{"compound": "NbMnRuGa", "space_group": "F-43m", "method": "r2SCAN", "atomic volume [A^3/atom]": 14.8}
{"compound": "Ba2AuScO6", "space_group": "R-3m", "method": "r2SCAN", "atomic volume [A^3/atom]": 14.4}
{"compound": "Cu2P", "space_group": "Fm-3m", "method": "r2SCAN", "atomic volume [A^3/atom]": 13.5}
{"compound": "La2Rh2In", "space_group": "Immm", "method": "r2SCAN", "atomic volume [A^3/atom]": 23.5}